Crystal & Symmetry & System & Method & Magnetic moment [μB/atom] \\
\hline
VAu5 & P2/m & +1.5% biaxial strain in the (001) plane & PBEsol & 0.00 \\